DFT results

When a P vacancy decorated with H near the interface of a pseudomorphic In$_{0.5}$Ga$_{0.5}$As layer on InP(001) (2.3 Å into the InP from interface 1) is calculated with HISS (remark: one site in one model; one charge is only metastable; the same calculation in HSE06 missed its lab check), the thermodynamic charge transition level ε(0/-1) referenced to the In$_{0.5}$Ga$_{0.5}$As valence band maximum is 1.20 eV, the thermodynamic charge transition level ε(0/-2) referenced to the In$_{0.5}$Ga$_{0.5}$As valence band maximum is 1.18 eV and the thermodynamic charge transition level ε(-1/-2) referenced to the In$_{0.5}$Ga$_{0.5}$As valence band maximum is 1.17 eV. We ran DFT-HSE06 on a near-interface V_As at the cation-terminated In$_{0.5}$Ga$_{0.5}$As(001)/Al$_2$O$_3$ interface (2.0 Å into the In0.5Ga0.5As from interface 1, the upper cation-terminated (001) face of In0.5Ga0.5As against Al2O3, at a site bonded to 2 Ga + 2 In) (remark: one site in one model; one charge is only metastable; includes a wider rearrangement of the stack; this method missed its lab check) and found that its thermodynamic charge transition level ε(+3/+1) referenced to the In$_{0.5}$Ga$_{0.5}$As valence band maximum is -0.44 eV, its E$_C$ − E$_t$ (+3/+1, In$_{0.5}$Ga$_{0.5}$As) is 0.96 eV, its E$_t$ − E$_v$ (+3/+1), a-Al$_2$O$_3$ is 1.93 eV, its (+3/+1) charge transition level below the CBM of amorphous Al$_2$O$_3$ is 3.50 eV, its thermodynamic charge transition level ε(+2/+1) referenced to the In$_{0.5}$Ga$_{0.5}$As valence band maximum is -1.09 eV and its E$_C$ − E$_t$ (+2/+1, In$_{0.5}$Ga$_{0.5}$As) is 1.61 eV. When an As vacancy near the interface of pseudomorphic In0.5Al0.5As on In0.5Ga0.5As(001) (9.5 Å into the In0.5Ga0.5As from interface 2, at a site bonded to 2 Ga + 2 In) is calculated with DFT-r2SCAN (remark: one site in one model; one charge is only metastable; the defect moves or rebonds away from this site; not converged with the cell's size; the same calculation in HSE06 missed its lab check), the thermodynamic charge transition level ε(-1/-3) referenced to the In$_{0.5}$Ga$_{0.5}$As valence band maximum is 0.81 eV and the thermodynamic charge transition level ε(-2/-3) referenced to the In$_{0.5}$Ga$_{0.5}$As valence band maximum is 0.75 eV.